Q: What does Stillinger-Weber (force field) give for ordered CdS0.25Se0.75 (Pmn21) (at 1.5 GPa)?
A: The volume is 26.2 Å^3/atom.